## a 2-atom Re cluster on W(110), with half a layer of O in threefold hollows (2×1), lowest form found, including any reaction with the surface
r2SCAN+rVV10 results
remark: it reacts with the surface, and a lower structure may well be missing
shortest Re-Re distance within the cluster: 2.85 Å
shortest distance to a surface O atom: 1.80 Å
net Bader charge on the cluster: 0.83 e
net Hirshfeld spin moment on the cluster: 0.0 μB
adhesion energy against the free cluster frozen in this shape (positive if bound): 10.65 eV

## a 3-atom Re cluster on bare RuO2(110), lowest form found, including any reaction with the surface
DFT (PBEsol) results
remark: it reacts with the surface, and a lower structure may well be missing; the slab's magnetism may be an artefact
shortest Re-Re distance within the cluster: 2.41 Å
shortest distance to a surface O atom: 1.77 Å
net Bader charge on the cluster: 3.59 e
net Hirshfeld spin moment on the cluster: 0.0 μB
adhesion energy against the free cluster frozen in this shape (positive if bound): 17.61 eV

## 3-atom Re cluster on the bare MgO(100) surface, most favorable lying-down configuration
r2SCAN+rVV10 results
remark: the program warned about an electronic state; the flat form isn't level
shortest Re-Re distance within the cluster: 2.21 Å
shortest distance to a surface O atom: 2.01 Å
net Bader charge on the cluster: -0.39 e
net Hirshfeld spin moment on the cluster: 2.7 μB
adhesion energy against the free cluster frozen in this shape (positive if bound): 3.55 eV

## a 3-atom Re cluster on monolayer h-BN, lowest flat-lying form
r2SCAN+rVV10 results
remark: the flat form may be barely stable, or a saddle; the flat form isn't level
shortest Re-Re distance within the cluster: 2.20 Å
shortest distance to a surface N atom: 2.24 Å
net Bader charge on the cluster: 0.43 e
net Hirshfeld spin moment on the cluster: 0.9 μB
adhesion energy against the free cluster frozen in this shape (positive if bound): 1.15 eV